We ran DD-RSH-CAM on Rh on Zr's site in monoclinic ZrO2 (space group P21/c) and found that its distance between Rh and its nearest neighbor O in the +5 charge state is 1.84 Å, its Δr(Rh) from the lattice site, q = +5 is 0.33 Å, its distance between Rh and its nearest neighbor O in the +3 charge state is 1.85 Å, its Δr(Rh) from the lattice site, q = +3 is 0.44 Å, its distance between Rh and its nearest neighbor O in the +1 charge state is 1.92 Å and its Δr(Rh) from the lattice site, q = +1 is 0.33 Å.
We ran RPBE on a C dangling bond back-bonded to three Si atoms near the Al2O3/4H-SiC(0001) interface (0.9 Å into the 4H-SiC from interface 2, the C face, (000-1), of 4H-SiC against Al2O3, total charge 0, reaction: C• + H2 → C-H + H) (remark: one path at one site in one model; the released atom ends up bonded, not free; the same calculation in HSE06 missed its lab check) and found that its reaction energy from isolated reactants to isolated products is 0.55 eV.
We ran r²SCAN + T-matrix and Boltzmann transport on a gold dopant on an indium site (AuIn) in bixbyite diindium trioxide (In(S6) site, q = +2, without phonon-carrier scattering, n_def = 1e20 cm⁻³) (remark: this method missed its lab check on dopants that give free carriers; the defect's scattering is probably a little low) and found that its lattice thermal conductivity κ_L at 200 K is 19.8 W/m-K, its lattice thermal conductivity κ_L at 400 K is 9.03 W/m-K and its lattice thermal conductivity κ_L at 600 K is 6.09 W/m-K.
When a C atom (bonded to 3 H and N; one of 8 alike) of gaseous tetrakis(dimethylamido)zirconium (Zr(NMe2)4) (isolated gas-phase molecule) is calculated with r²SCAN+rVV10, the smallest bonded C–H distance is 1.09 Å, the longest C-H bond distance is 1.10 Å and the carbon–nitrogen bond length is 1.44 Å.